Calculated properties

Within DFT (LDA), perovskite SrTiO3 with 2 Sr replaced by Nd and 2 Ti by Al in a supercell of 8 formula units (one quasi-random cell, stress-free, space group Amm2, pseudocubic axes a ≤ b ≤ c, single domain at 0 K and fixed strain) (remark: the same calculation in r2SCAN+rVV10 missed its lab check; functionals disagree on whether it's polar; the cell is polar, so this may be a frozen ferroelectric's response; omits the quantum motion that keeps real SrTiO3 non-polar) is found to have a minimum principal static relative permittivity of 73.3, a middle principal value of the diagonalised static permittivity tensor of 124 and a static dielectric constant εs (largest principal component) of 267.
An F atom (bonded to Al of the surface; the higher in binding energy of 2 such) of reacted MoF6 (split into F4Mo (on Al and N) and 2 × F (on Al)) on bare, unpassivated (10-10) AlN (coverage 1.08 per nm²) was studied in r2SCAN+rVV10 (remark: other products may be lower), where its F–Al bond length to the surface equals 1.66 Å and its height along the surface normal, measured from the adsorbate-free slab's topmost heavy atom equals 1.7 Å.
A chlorine dopant on an oxygen site in rutile SnO2 (charge +1, no free-carrier scattering, 1e20 defects/cm³, 300 K, relaxation-time approximation) was studied in PBEsol (partly with r2SCAN force constants) + T-matrix and Boltzmann transport (remark: the same calculation in r2SCAN missed its lab check on dopants that give free carriers; the defect's scattering is probably a little low), where its phonon frequency f_50 at 50% of the accumulated κph equals 2.8 THz and its Λph at 50% cumulative κph equals 56 nm.
La on Hf's site next to a vacancy of O in HfSiO4 (I41/amd) (charge 0, spin 1/2, about Cs symmetry, nucleus: O with 1 Si at 1.62 Å and 2 Hf at 2.13 to 2.29 Å, 1.62 Å from the atom with the most spin, mean of 2 alike) was studied in DFT-HSE06 (remark: this charge is never the stable one), where its oxygen-17 hyperfine interaction tensor eigenvalue closest to zero equals -22.3 MHz, its ¹⁷O A-tensor eigenvalue of intermediate magnitude equals -22.9 MHz, its ¹⁷O A-tensor eigenvalue of largest magnitude equals -52.9 MHz and its core-polarization contribution to the ¹⁷O isotropic hyperfine coupling constant equals 7.73 MHz.
A Zn atom (bonded to 4 O at 1.95 to 2.02 Å) (the higher in coupling of 2 such) in amorphous In-Zn-O with In:Zn = 1:2 (defect-free, quenched sample 7) was studied in HSE06 on r2SCAN geometries (remark: such values missed their lab check; a learned potential made the glass), where its C_Q (e²qQ/h) of ⁶⁷Zn equals 9.9 MHz.
a free-standing (111) slab of polar orthorhombic (Pca21) Hf0.5Zr0.5O2 with 5 cation layers (polar axis c, Hf and Zr in alternate planes, with 1 × (O replaced by N on the positive face and H⁺ added on the negative face) per 45 Å² cell) was studied in PBEsol on r2SCAN+rVV10 geometries (remark: not checked against measurements; sensitive to the arrangement of H), where its vacuum level of the positively polarized surface relative to the negatively polarized surface equals 0.49 eV.
Within r2SCAN+rVV10, the band of the symmetric Si-C stretch of CH3 bonded to Si (mixed with the symmetric Si-O stretch of O bonded to two Si; one mode per cell) at the reacting site before the step O-SiMe3* + AlCl3 → O-AlCl2* + SiMe3Cl (earlier: SiMe3(NMe2) binds at O-H and loses NMe2 as HNMe2) on α-cristobalite SiO2(101) with 4.9 single silanols per nm² (1.6 nm² cell) is found to have a bond length averaged over the stretching bonds of 1.860 Å and an interatomic force constant along the bond axis, from the Cartesian Hessian of 15.3 eV/Å².
Within B2GP-PLYP-D3(BJ)//ωB97X-D3(BJ), the gas-phase dissociative ionization e⁻ + ScCl2(NEt2) → ScCl(NEt2) + Cl⁺ + 2 e⁻ (remark: not checked against measurements) is found to have a 0 K thermochemical limit for the reaction of 18.30 eV.
The ligand transfer F* + SiCl3(CH3) → Cl* + SiFCl2(CH3), which hands Cl to a top Al atom (originally bonded to 5 F) on alpha-AlF3 (01-12), 5-fold coordinated site (1.92 nm² cell) was studied in r2SCAN+rVV10 (remark: not checked against measurements), where its energy of the deepest minimum found relative to the separated reactants equals -1.56 eV.
Within DFT-r2SCAN, a free-standing 0.83 nm thick (110) film of HfSi2 (Cmcm) (14 atomic layers, both faces Si-terminated and cut 0.38 Å above the next Si layer) is found to have a separation of atomic planes 1 and 2 from the top after relaxation of 0.320 Å, a separation of atomic planes 2 and 3 from the top after relaxation of 0.979 Å and a separation of atomic planes 3 and 4 from the top after relaxation of 0.404 Å.
A strontium dopant on a gallium site in β-Ga2O3 (C2/m, monoclinic) (charge +1, spin 1, on the Ga site with 6 O at a mean 2.00 Å, about Cs symmetry, nucleus: Ga with 6 O at 1.92 to 2.07 Å, 3.24 Å from the atom with the most spin, mean of 2 alike) was studied in DD-PBE0 on HSE06 geometries (remark: a lower, rearranged state exists; the isotropic part lacks core polarization), where its isotropic hf interaction constant a of ⁶⁹Ga equals -15.3 MHz and its b(⁶⁹Ga) (axial hf term, A∥ = a + 2b) equals 0.21 MHz.
Within DFT-r2SCAN, an O atom (bonded to 1 In and 2 Ga; 2.93 Å from the defect) at interstitial H (charge +1; as a hydroxyl; nearest metals Ga at 2.3 Å, Zn at 2.5 Å, Ga at 2.7 Å, In at 2.7 Å and Ga at 3.0 Å) in a-InGaZnO (In:Ga:Zn = 3:2:1) (remark: not checked against measurements; a learned potential made the glass; without the cell's charged background, about 0.2 eV higher per unit of positive charge; with the core hole its sign may differ) is found to have an initial-state O 1s core-level shift (CLS) from the mean O binding energy in the defect-free film of 0.35 eV and an initial-state O 1s core-level shift (CLS) from the same atom's binding energy in the pristine structure of 0.05 eV.